DFT results

trigonal HfP₂O₆F₂ (P-3m1) by r2SCAN+D3(BJ) => formation energy -2.99 eV/atom